DFT results

Within HSEsol, a (10-10) slab of GaNi2La (#194) (7.2-Å-thick slab) is found to have a vacuum work function of 3.31 eV.
The (10-10) surface of MgTiN2 (R-3m) (4.3 Å film) was studied in DFT-r2SCAN, where its vacuum work function equals 3.95 eV.
Within r2SCAN+SOC, the (110) surface of CaPb (P4/mmm) (15.1 Å film) is found to have a vacuum work function of 2.89 eV.
The (100) surface of Zr2Co2Sn (P4/mbm) (10.6 Å film) was studied in DFT-r2SCAN, where its vacuum work function equals 3.42 eV.